Si dangling bond back-bonded to three N atoms near the interface of Si3N4 on the polar faces of Al0.25Ga0.75N, 5.1 Å into the amorphous Si3N4 from interface 2, the N face, (000-1), of Al0.25Ga0.75N against Si3N4, total charge 0, reaction: Si-H + HF → Si-F + H2 by RPBE (remark: one path at one site in one model; not checked against measurements) → ΔEIS relative to a lone neutral passivated DB and HF gas 0.72 eV, E(TS) w.r.t. isolated passivated site (q = 0) + gas-phase HF 2.28 eV, final-state energy minus the summed energies of the separate neutral passivated site and gas-phase HF molecule 1.70 eV, reaction energy from isolated reactants to isolated products -0.91 eV